{"compound": "TiSi2(111) surface reaction Si3H8* → SiH3SiHSiH3* + H* (C54 structure, Si-terminated slab, 8.8 at./nm² of preadsorbed Br)", "system": "1.36 nm² cell", "method": "r2SCAN+rVV10//rev-vdW-DF2", "remark": "the same calculation in rev-vdW-DF2 missed its lab check on clean surfaces' barriers; the surface itself rearranges; the layer rearranges into a lower form than its reference; it may split as it lands; the layer has a lower arrangement that the search missed; counts from the reactant's rearranged layer; the top may be too high, as its layer is in a higher form than the reactant's; the search may have missed a lower arrangement of the layer; may include a further rebuilding of the surface; the layer is metastable", "activation barrier from the adsorbed reactant [eV]": 2.20}
{"compound": "amorphous indium gallium zinc oxide with an atomic ratio of In:Ga:Zn = 2:1:3", "system": "O atom (bonded to 1 Ga and 3 Zn; 3.88 Å from the defect) at interstitial H (charge -1; as a hydroxyl; nearest metals Zn at 2.4 Å, Zn at 2.5 Å, Ga at 2.5 Å, In at 2.8 Å and Ga at 3.0 Å)", "method": "HSE06 on r2SCAN geometries", "remark": "such values missed their lab check; a learned potential made the glass; metals trap two of the electrons, and in HSE06 such forms are almost never as stable as charge +1; includes a lasting rearrangement of the glass", "quadrupole coupling C_Q of ¹⁷O [MHz]": -2.06}
{"compound": "ZnSe (F-43m) with As on 6.25% of the Se sites (1.4×10²¹ cm⁻³)", "system": "periodic array of neutral dopants, at the undoped r2SCAN lattice, no spin-orbit coupling", "method": "DFT (r2SCAN)", "remark": "the same calculation in HSE06 missed its lab check", "computed change in the band gap (undoped host with as many holes in jellium) [eV]": 0.037, "rise of the absorption edge (undoped host with as many holes in jellium) [eV]": 0.463, "optical effective mass (undoped host with as many holes in jellium) [m_e]": 0.724, "unscreened plasma energy (undoped host with as many holes in jellium) [eV]": 1.62}
{"compound": "SiH3Cl* on Mo3Si(110) (Si-terminated) with 8.9 Cl per nm² pre-adsorbed", "system": "1.35 nm² cell", "method": "RPBE//rev-vdW-DF2", "remark": "the same calculation in rev-vdW-DF2 missed its lab check on clean surfaces", "adsorption energy (negative if bound) [eV]": 0.08}
{"compound": "extra Ir atom in H-free amorphous silicon oxycarbide with 9% C", "system": "mean over cells' lowest sites", "method": "PBEsol on r2SCAN geometries", "remark": "not checked against measurements; the glass is a bond-switching model", "transition level above valence band (+3/+2) [eV]": 0.02, "transition level above valence band (+2/+1) [eV]": 0.13}
{"compound": "hafnon (hafnium silicate)", "system": "migration of the Au interstitial, path: the lowest for long-range travel along one line, charge -1", "method": "hybrid DFT (HSE06)", "remark": "a rival form or path lies close; not checked against measurements", "lowest principal value of the saddle's elastic dipole less the ground state's orientation average (positive if it expands the crystal) [eV]": -3.9, "middle principal value of the saddle's elastic dipole less the ground state's orientation average (positive if it expands the crystal) [eV]": -1.0, "highest principal value of the saddle's elastic dipole less the ground state's orientation average (positive if it expands the crystal) [eV]": 10.0}
{"compound": "gaseous ZnH(NMe2)", "system": "name: (dimethylamido)hydridozinc", "method": "G0W0@ωB97X-D3(BJ)//ωB97X-D3(BJ)", "remark": "not checked against measurements", "binding energy of occupied level 2 (counted from the highest, with levels of like energy grouped) [eV]": 11.0, "binding energy of occupied level 3 (counted from the highest, with levels of like energy grouped) [eV]": 12.1, "binding energy of occupied level 4 (counted from the highest, with levels of like energy grouped) [eV]": 13.0, "binding energy of occupied level 5 (counted from the highest, with levels of like energy grouped) [eV]": 13.6, "binding energy of occupied level 6 (counted from the highest, with levels of like energy grouped) [eV]": 14.7, "binding energy of occupied level 7 (counted from the highest, with levels of like energy grouped) [eV]": 15.2}
{"compound": "isolated Al2O3(001) slab of 6 cation layers built from the θ phase (C2/m)", "system": "indexed on a 11.8 × 2.9 × 5.6 Å cell, at -2% biaxial strain, bare", "method": "r2SCAN+rVV10", "remark": "this method missed its lab check", "change from the bulk in the spacing between cation layers 1 and 2 (counted from the surface, mean of both faces) [%]": 1.9, "change from the bulk in the spacing between cation layers 2 and 3 (counted from the surface, mean of both faces) [%]": 1.5, "change from the bulk in the spacing between cation layers 3 and 4 (counted from the surface, mean of both faces) [%]": -0.3}
{"compound": "RhCl(CO)2* + Al* → Rh(CO)2* + AlCl* step on the (111) surface of Rh", "method": "harmonic transition-state theory on rev-vdW-DF2", "remark": "this method missed its lab check on barriers; a ligand is bound by another atom than usual; the saddle is only one stage's, and another may be higher; DFT didn't follow the whole path", "log10 of the backward rate constant in s⁻¹ (300 °C, per site at unit coverages)": 4.0}
{"compound": "CuAl2 (copper dialuminide)", "space_group": "#140", "system": "random distribution of S on the Al sublattice, 2.9 per 100 lattice sites, or 4% of the Al sites", "method": "r2SCAN on PBEsol geometries", "remark": "many defects may have changed form on relaxing", "rough share of the projected density of states at the Fermi level (on Cu) [%]": 54, "rough share of the projected density of states at the Fermi level (on Al) [%]": 43, "rough share of the projected density of states at the Fermi level (on S) [%]": 4}
{"compound": "amorphous InGaZnO4 with a surface OH density of 6.9 nm⁻²", "system": "band of the O-H stretch of hydrogen-bonded OH bonded to Ga and Hf (one mode per cell) at the reacting site after the step O-HfCl3* + H2O → O-HfCl2(OH)* + HCl (earlier: HfCl4 binds at O-H and loses Cl as HCl), 1.2 nm² cell", "method": "rev-vdW-DF2", "remark": "one small patch, and a learned potential made the glass; other bonds also changed, which the equation doesn't show; the product may have lower forms", "mean length of the stretching bonds [Å]": 0.986}
{"compound": "H interstitial near the interface of pseudomorphic Al0.25Ga0.75As with GaAs(001)", "system": "2.8 Å into the Al0.25Ga0.75As from interface 1, bonded to 1 As + 1 Ga at charge +1, bonded to 1 Al at charge -1", "method": "HISS", "remark": "one site in one model; a metastable level in HSE06; its depth differs with its charge; the same calculation in HSE06 missed its lab check", "transition level above valence band of GaAs (+1/0) [eV]": 1.40}